DFT results

LaNi$_{3}$ [R$\bar{3}$m]
functional: r²SCAN
ε″ (interband, 3 eV): 13
ε″ (interband, 5 eV): 5.5